Simulation summary

DFT (r2SCAN) gives the Sr_La–Al_La pair in A-La2O3 (charge -1) (remark: such values missed their lab check) an O 1s BE shift vs. defect-free bulk in the initial-state approximation (single atom 4.3 Å from the defect centre, higher-valued of 2 environments at this distance) of -0.20 eV, an O 1s binding energy shift relative to defect-free bulk in the initial-state approximation (single atom 4.8 Å from the defect centre) of -0.05 eV and an O 1s binding energy shift relative to defect-free bulk in the initial-state approximation (single atom 5.3 Å from the defect centre) of -0.38 eV.
DFT (r2SCAN) predicts that the Si_Al–C_Al pair in sapphire (Al2O3) (charge 0) (remark: such values missed their lab check) has an oxygen 1s initial-state chemical shift in binding energy, referenced to the perfect lattice and averaged over the 3 atoms in the lower-valued of 2 distinct sets lying 1.9 Å from the centre of the defect of -0.45 eV, an average initial-state O 1s core-level shift (CLS, binding-energy scale) from pristine bulk for 3 atoms in the shell 1.9 Å from the defect center, higher in value of the shell's 2 environments of 1.24 eV, an initial-state O 1s core-level binding-energy shift relative to the perfect crystal, averaged over 3 atoms 3.5 Å from the defect center of 0.11 eV, an initial-state O 1s core-level binding-energy shift relative to the perfect crystal, averaged over 3 atoms 3.9 Å from the defect center of -0.09 eV and an initial-state O 1s core-level binding-energy shift relative to the perfect crystal, averaged over 2 atoms 5.7 Å from the defect center of -0.33 eV.
DFT (r2SCAN) gives Zr on Sc's site next to a vacancy of Sc in cubic Sc2O3 (Ia-3) (charge -2, on the Sc site with 6 O at 2.12 Å and the Sc site with 6 O at 2.08 to 2.16 Å) (remark: such values missed their lab check) an O 1s binding energy shift relative to defect-free bulk in the initial-state approximation (single atom 1.5 Å from the defect centre) of -0.60 eV, an O 1s binding energy shift relative to defect-free bulk in the initial-state approximation (single atom 1.6 Å from the defect centre) of -0.71 eV, an O 1s binding energy shift relative to defect-free bulk in the initial-state approximation (single atom 2.7 Å from the defect centre) of -1.09 eV, an initial-state ΔEB(O 1s), defective minus perfect crystal, for a single atom 2.8 Å from the defect centre (lower signed value of 2 site types there) of -0.25 eV, an O 1s BE shift vs. defect-free bulk in the initial-state approximation (single atom 2.8 Å from the defect centre, higher-valued of 2 environments at this distance) of -0.16 eV and an O 1s binding energy shift relative to defect-free bulk in the initial-state approximation (single atom 3.0 Å from the defect centre) of -1.10 eV.
DFT (r2SCAN) predicts that Hf on Ge's site next to Si on Ge's site in α-quartz GeO2 (P3121) (charge 0) (remark: such values missed their lab check) has an initial-state ΔEB(O 1s), defective minus perfect crystal, for a single atom 2.9 Å from the defect centre (highest signed value of 3 site types there) of 0.12 eV, an O 1s binding energy shift relative to defect-free bulk in the initial-state approximation (single atom 3.2 Å from the defect centre) of -0.56 eV, a Ge 2p binding energy shift relative to defect-free bulk in the initial-state approximation (single atom 3.5 Å from the defect centre) of 0.08 eV, an initial-state ΔEB(Ge 2p), defective minus perfect crystal, for a single atom 3.8 Å from the defect centre (lower signed value of 2 site types there) of -0.14 eV, a Ge 2p BE shift vs. defect-free bulk in the initial-state approximation (single atom 3.8 Å from the defect centre, higher-valued of 2 environments at this distance) of -0.02 eV and a Ge 2p binding energy shift relative to defect-free bulk in the initial-state approximation (single atom 4.1 Å from the defect centre) of -0.15 eV.
DFT (r2SCAN) predicts that the Ti_Hf–Sc_Hf pair in HfO4Zr (Pc) (polar orthorhombic phase, Hf and Zr in alternate (001) planes, charge -1) (remark: such values missed their lab check) has an initial-state ΔEB(O 1s), defective minus perfect crystal, for a single atom 4.0 Å from the defect centre (lower signed value of 2 site types there) of -0.32 eV and an O 1s BE shift vs. defect-free bulk in the initial-state approximation (single atom 4.0 Å from the defect centre, higher-valued of 2 environments at this distance) of -0.21 eV.
DFT (r2SCAN) gives La on Zr's site next to a vacancy of O in ZrSiO4 (I41/amd) (charge -1) (remark: such values missed their lab check) an O 1s binding energy shift relative to defect-free bulk in the initial-state approximation (single atom 2.3 Å from the defect centre) of -0.41 eV, an initial-state O 1s core-level binding-energy shift relative to the perfect crystal, averaged over 2 atoms 2.5 Å from the defect center of -0.52 eV, an initial-state O 1s core-level binding-energy shift relative to the perfect crystal, averaged over 2 atoms 2.6 Å from the defect center of -0.67 eV, an initial-state ΔBE(O 1s) w.r.t. perfect crystal (one atom at r = 3.3 Å from defect center, 3rd highest value of 3 site types at this r) of -0.71 eV, an initial-state O 1s core-level binding energy shift relative to the pristine crystal for an atom 3.3 Å from the defect center (2nd highest value among 3 inequivalent site types at that distance) of -0.58 eV and a mean initial-state O 1s core-level shift (ΔBE) from the perfect lattice for 2 atoms in the shell 3.3 Å from the defect center, highest in value of the shell's 3 environments of -0.10 eV.
DFT (r2SCAN) predicts that the Cu_i–La_Hf pair in monoclinic HfO2 (charge +2) (remark: such values missed their lab check) has an O 1s binding energy shift relative to defect-free bulk in the initial-state approximation (single atom 0.9 Å from the defect centre) of 1.62 eV, an O 1s binding energy shift relative to defect-free bulk in the initial-state approximation (single atom 2.1 Å from the defect centre) of 1.85 eV, an initial-state O 1s core-level binding-energy shift relative to the perfect crystal, averaged over 2 atoms 2.3 Å from the defect center of 0.23 eV, an O 1s binding energy shift relative to defect-free bulk in the initial-state approximation (single atom 2.6 Å from the defect centre) of 0.18 eV, an initial-state ΔEB(O 1s), defective minus perfect crystal, for a single atom 3.1 Å from the defect centre (lower signed value of 2 site types there) of 0.42 eV and an O 1s BE shift vs. defect-free bulk in the initial-state approximation (single atom 3.1 Å from the defect centre, higher-valued of 2 environments at this distance) of 1.88 eV.
DFT (r2SCAN) gives the Ti_Ga–Li_Ga pair in beta-Ga2O3 (C2/m) (charge -1, on the Ga site with 6 O at 1.94 to 2.07 Å) (remark: such values missed their lab check) an O 1s binding energy shift relative to defect-free bulk in the initial-state approximation (single atom 1.3 Å from the defect centre) of -0.13 eV, an O 1s binding energy shift relative to defect-free bulk in the initial-state approximation (single atom 1.5 Å from the defect centre) of -0.63 eV, an O 1s binding energy shift relative to defect-free bulk in the initial-state approximation (single atom 2.4 Å from the defect centre) of -1.26 eV, an initial-state ΔEB(O 1s), defective minus perfect crystal, for a single atom 2.5 Å from the defect centre (lower signed value of 2 site types there) of -1.03 eV, an O 1s BE shift vs. defect-free bulk in the initial-state approximation (single atom 2.5 Å from the defect centre, higher-valued of 2 environments at this distance) of 0.04 eV and an O 1s binding energy shift relative to defect-free bulk in the initial-state approximation (single atom 2.6 Å from the defect centre) of -0.28 eV.